{"formula": "YAlO₃", "sg": "Pnma", "case": "aluminum interstitial (Alᵢ), under the most favorable growth conditions for the defect", "xc": "r²SCAN with HSE06 band edges", "remark": "further charges may be stable", "energy of formation for net charge +3 with the electron chemical potential at the VBM [eV]": -6.00, "energy of formation for net charge +2 with the electron chemical potential at the VBM [eV]": -1.30, "energy of formation for net charge +1 with the electron chemical potential at the VBM [eV]": 3.59}
{"formula": "CaAl₂O₄", "sg": "P2₁/c", "case": "chlorine dopant on an oxygen site (Cl_O), Wyckoff site 4e at 0.49, 0.66, 0.56, growth conditions giving the lowest defect formation energy", "xc": "r²SCAN with HSE06 band edges", "defect formation energy E^f for a mid-gap Fermi level [eV]": 1.67}
{"formula": "La₂YHfAs₄", "sg": "P2/m", "case": "(0 0 1)-oriented surface, terminated by a half layer of La over 2 As", "xc": "r²SCAN+rVV10", "surface energy per unit area [J m-2]": 1.7}
{"formula": "diamond cubic Si", "case": "tellurium-aluminum pair (Te_Si–Al_Si)", "xc": "r2SCAN", "lowest obtained energy ΔE_min at 3.85 Å defect spacing and charge +1, measured from the closest-pair configuration [eV]": 0.67, "lowest obtained energy ΔE_min at 4.52 Å defect spacing and charge +1, measured from the closest-pair configuration [eV]": 0.74, "lowest obtained energy ΔE_min at 5.45 Å defect spacing and charge +1, measured from the closest-pair configuration [eV]": 0.83}
{"formula": "C₁₆H₆O₈Pb₂", "sg": "C2/m", "xc": "r²SCAN+rVV10", "calculated band gap energy E_g of the free-standing monolayer [eV]": 2.68, "calculated monolayer bandgap with SOC [eV]": 2.65}
{"formula": "Cs2H2SiP4O14", "sg": "P-1", "case": "(001) surface, ending in Cs over O and O, from the bulk band edges", "xc": "HSE06", "IP [eV]": 7.2}
{"formula": "Mg₂Si", "sg": "Fm3̄m", "case": "(3 3 1)-oriented surface, terminated by Mg over Si", "xc": "r2SCAN", "calculated band gap energy at the crystal face [eV]": 0.44}
{"formula": "HfO2", "sg": "Pca21", "case": "Al on Hf's site", "xc": "HSE06", "acceptor ionization energy (0/1-) [eV]": 1.01, "(0/1-) acceptor level below the conduction band [eV]": 5.07}
{"formula": "AgAl₃As₂Se₂", "sg": "P4̄m2", "case": "vacant aluminum site (Va_Al), Wyckoff position 2f (0.5, 0.5, 0.26)", "xc": "r²SCAN with HSE06 band edges", "number of unpaired electrons in the +2 charge state": 1, "number of unpaired electrons in the +1 charge state": 0.00, "number of unpaired electrons in the -1 charge state": 0.00, "number of unpaired electrons in the -2 charge state": 1, "number of unpaired electrons in the -3 charge state": 0.00}
{"formula": "Na₂LuMoO₄(PO₄)", "sg": "Ibca", "case": "sodium-on-lutetium antisite (Na_Lu)", "xc": "r²SCAN with HSE06 band edges", "remark": "further charges may be stable", "luminescence band width at room temperature for capture of an electron by the defect with charge -1 [eV]": 0.77}
{"formula": "α-ZnP₂O₆", "case": "oxygen interstitial (Oᵢ)", "xc": "DD-RSH-CAM", "(2+/1+) double donor level above the valence band [eV]": 1.46, "(2+/1+) double donor level below the conduction band [eV]": 8.31, "(1+/0) donor level above the valence band [eV]": 3.94, "donor ionization energy (1+/0) [eV]": 5.84, "(0/2-) transition level above the valence band [eV]": 5.14, "(0/2-) transition level below the conduction band [eV]": 4.63}
{"formula": "Ti₇WN₈", "sg": "Fm3̄m", "case": "vacancy-mediated nitrogen self-diffusion, path: the easiest", "xc": "r²SCAN on a learned potential's paths", "migration energy ΔE_m [eV]": 3.36}